Calculations on tetragonal AlInP2(100) [zincblende (110)] with a cubic LaRh2(100) overlayer with r2SCAN+rVV10 with HSE06 band edges (remark: this method failed a lab check: a barrier's change between two metals on one substrate) yield a φ_Bn of 1.30 eV and a φ_Bp of 0.88 eV.

Calculations on Pm-3m Ti3AlN(100) on P21/c As2Se3(010) with r2SCAN+rVV10 with HSE06 band edges (remark: this method failed a lab check: a barrier's change between two metals on one substrate) yield a φ_Bn of 1.34 eV and a φ_Bp of 0.62 eV.

With r2SCAN with HSE06 band edges, we obtain for ZnO(0001) with a FeGe overlayer (remark: this method failed its lab check) a φ_Bn of 0.23 eV and a φ_Bp of 2.27 eV.

Calculations on NbPt2 on AlP(001) with r2SCAN with HSE06 band edges (remark: this method failed its lab check) yield a φ_Bn of 0.86 eV and a φ_Bp of 1.40 eV.

Calculations on monolayer Sb2Te3 on Cu(111) with r2SCAN+rVV10 with HSE06 band edges (remark: this method failed a lab check: a barrier's change between two contacts, against spectra) yield a φ_Bn of -0.315 eV and a φ_Bp of 1.049 eV.

Calculations on amorphous Pr2Si2O7 on a GaN substrate with r2SCAN with hybrid band edges (remark: a learned potential made the glass; this method failed a lab check: barrier for electrons; 4f levels left out) yield a conduction band offset (barrier for electrons) of 2.731 eV.

With r2SCAN with HSE06 band edges, we obtain for Si(111) with a Pt3Pb overlayer (remark: this method failed its lab check) a φ_Bn of 0.68 eV and a φ_Bp of 0.44 eV.

With r2SCAN+rVV10 with HSE06 band edges, we obtain for cubic Ge(100) with a tetragonal TaRu(101) overlayer (remark: this method failed a lab check: a barrier's change between two metals on one substrate) a φ_Bn of 0.54 eV and a φ_Bp of 0.13 eV.

Calculations on CuPd(110)/tetragonal zirconia-structured HfO2(001) with r2SCAN+rVV10 with HSE06 band edges yield a φ_Bn of 2.07 eV.

With r2SCAN with HSE06 band edges, we obtain for c-BN(001) with an Ag overlayer (remark: this method failed its lab check) a φ_Bn of 2.15 eV and a φ_Bp of 3.63 eV.

Calculations on Fm-3m ScAs(100) on P-62m CaP(10-10) with r2SCAN+rVV10 with HSE06 band edges (remark: this method failed a lab check: a barrier's change between two metals on one substrate) yield a φ_Bn of 0.77 eV and a φ_Bp of 0.25 eV.

With r2SCAN+rVV10 with HSE06 band edges, we obtain for Au(001)/TiO2-terminated BaTiO3(001) a φ_Bn of 0.34 eV.

With r2SCAN+rVV10 with HSE06 band edges, we obtain for Mo(110)/KBr(001) a φ_Bn of 1.39 eV.

With r2SCAN+rVV10 with HSE06 band edges, we obtain for tetragonal CaHCl(001) with a trigonal Ta2N(0001) overlayer (remark: this method failed a lab check: a barrier's change between two metals on one substrate) a φ_Bn of 1.54 eV and a φ_Bp of 3.38 eV.

Calculations on Ge(111) with a Sc5Si3 overlayer with r2SCAN with HSE06 band edges yield a φ_Bn of 0.32 eV and a φ_Bp of 0.33 eV.

Calculations on tetragonal AgIn5Se8(001) with a cubic YPt3(100) overlayer with r2SCAN+rVV10 with HSE06 band edges (remark: this method failed a lab check: a barrier's change between two metals on one substrate) yield a φ_Bn of 0.64 eV and a φ_Bp of 0.55 eV.

With r2SCAN with HSE06 band edges, we obtain for 4H-SiC(0001) with a VB overlayer (remark: this method failed its lab check) a φ_Bn of 1.14 eV and a φ_Bp of 1.99 eV.

Calculations on diamond(110) with a MoSi2 overlayer with r2SCAN with HSE06 band edges (remark: this method failed its lab check) yield a φ_Bn of 4.29 eV and a φ_Bp of 1.00 eV.

Calculations on LaRh2 on 3C-SiC(110) with r2SCAN with HSE06 band edges (remark: this method failed its lab check) yield a φ_Bn of 0.68 eV and a φ_Bp of 1.55 eV.

Calculations on CdS(000-1) with a WSi2 overlayer with r2SCAN with HSE06 band edges (remark: this method failed a lab check: a barrier's change between two contacts on one III–V crystal; this method failed a lab check: a barrier's change between two nitrides or other such compounds on Si or Ge) yield a φ_Bn of 0.27 eV and a φ_Bp of 1.89 eV.

With r2SCAN+rVV10 with HSE06 band edges, we obtain for orthorhombic PbZrO3(001) with an orthorhombic ZrSi2(010) overlayer (remark: this method failed a lab check: a barrier's change between two metals on one substrate) a φ_Bn of 0.43 eV and a φ_Bp of 3.10 eV.

Calculations on PtAl2 on β-Ga2O3(001) with r2SCAN with HSE06 band edges (remark: this method failed its lab check) yield a φ_Bn of -0.02 eV and a φ_Bp of 4.20 eV.

With r2SCAN+rVV10 with HSE06 band edges, we obtain for monoclinic La2SiO5(010) with a cubic ErMg(111) overlayer (remark: this method failed a lab check: a barrier's change between two metals on one substrate; 4f levels left out) a φ_Bn of 1.47 eV and a φ_Bp of 4.77 eV.

With r2SCAN+rVV10 with HSE06 band edges, we obtain for the monolayer MoSSe (S side down)/Ru(11-20) interface (remark: this method failed a lab check: a barrier's change between two contacts, against spectra) a φ_Bn of 0.87 eV and a φ_Bp of 1.077 eV.